| Formula | Symmetry | System | Method | Remark | Result |
|---|---|---|---|---|---|
| chalcopyrite CuTlSe2 | - | ε_biax = -0.75% in the (001) plane | DFT (PBEsol) | - | energy relative to the unstrained cell 0.550 meV/atom; mean in-plane stress, positive in tension -0.430 GPa |
| V4CP2 | No. 189 | -1.5% uniaxial deformation along [11-20] | PET-OMAD-S (machine-learned potential) | - | energy relative to the unstrained cell 2.263 meV/atom; uniaxial stress, positive in tension -4.253 GPa |
| Zn2SeS | No. 156 | -2% uniaxial deformation along [11-20] | Stillinger-Weber (force field) | - | energy relative to the unstrained cell 2.311 meV/atom; uniaxial stress, positive in tension -1.771 GPa |
| Heusler Ni2MnSn | - | ε_biax = -2.25% in the (111) plane | MACE-MPA-0 (machine-learned potential) | - | energy relative to the unstrained cell 13.88 meV/atom; mean in-plane stress, positive in tension -7.242 GPa |
| niobium phosphide | No. 109 | +3% (110) biaxial strain, out-of-plane dimension fixed | AM05 | - | energy relative to the unstrained cell 39.65 meV/atom; mean in-plane stress, positive in tension 12.91 GPa |
| In6PNAs4 | No. 25 | +2.4% (001) biaxial strain, out-of-plane dimension fixed | GFN1-xTB (tight binding) | - | energy relative to the unstrained cell 10.59 meV/atom; mean in-plane stress, positive in tension 2.658 GPa |
| Ge7Si3 | No. 160 | ε_biax = +3% in the (0001) plane | GFN1-xTB (tight binding) | - | energy relative to the unstrained cell 18.12 meV/atom; mean in-plane stress, positive in tension 3.842 GPa |
| In2Ga4P5As | No. 8 | -2.4% uniaxial deformation along [100] | PET-OMAD-S+D3(BJ) (machine-learned potential) | - | energy relative to the unstrained cell 3.957 meV/atom; uniaxial stress, positive in tension -2.382 GPa |
| Ca2FeMoO6 | No. 14 | ε_biax = -3% in the (010) plane | DFT (PBEsol) | doubtful | energy relative to the unstrained cell 20.48 meV/atom; mean in-plane stress, positive in tension -10.42 GPa |
| rubidium molybdate | No. 12 | ε = +2.25% along [100], all other strain components zero | PBEsol0 | doubtful: it includes the strain energy of another functional's geometry | energy relative to the unstrained cell 1.695 meV/atom |
| MgGeN2 | P3m1 | +4.5% shear strain between [1-100] and [0001] | r2SCAN meta-GGA | - | energy relative to the unstrained cell 4.591 meV/atom; shear stress 2.747 GPa |
| Na3MnCPO7 | No. 11 | ε = +1.6% along [010], all other strain components zero | MACE-MPA-0 (machine-learned potential) | - | energy relative to the unstrained cell 0.885 meV/atom; uniaxial stress, positive in tension 1.362 GPa |
| titanium orthosilicate | No. 3 | ε_biax = +1.5% in the (100) plane | rigid-ion Morse (force field) | - | energy relative to the unstrained cell 1.265 meV/atom; mean in-plane stress, positive in tension 0.847 GPa |
| GeSi5N8 | I-4 | +0.75% uniaxial strain along [110] | GFN1-xTB (tight binding) | - | energy relative to the unstrained cell 0.505 meV/atom; uniaxial stress, positive in tension 2.030 GPa |
| SrBaTi2O6 | No. 123 | +2% (001) biaxial strain, out-of-plane dimension fixed | rigid-ion Morse (force field) | - | energy relative to the unstrained cell 10.73 meV/atom; mean in-plane stress, positive in tension 6.527 GPa |
| Y2Sc3N5 | No. 12 | ε_biax = +2% in the (100) plane | PET-MAD-S 1.6+D3(BJ) (machine-learned potential) | - | energy relative to the unstrained cell 12.05 meV/atom; mean in-plane stress, positive in tension 7.428 GPa |